Simulation summary

Within optB86b-vdW on r²SCAN geometries, Zr diffusion via vacancies in tetragonal Al3Ru2 (No. 139) (on Al's site, paired with a vacancy of Al) (remark: the same calculation in r2SCAN missed its lab check; a lower, disordered structure isn't counted; an upper bound) is found to have an Ea for diffusion at constant cv of 1.30 eV. Pt diffusion via vacancies in trigonal Al3Ni2 (No. 164) (on Ni's site, paired with a vacancy of Ni) was studied in PBEsol on r²SCAN geometries (remark: the same calculation in r2SCAN missed its lab check), where its Ea for diffusion at constant cv equals 2.55 eV.